{"formula": "BaTmFe₄O₇", "sg": "P2₁", "xc": "r²SCAN", "mean field temperature without 4f moments [K]": 366}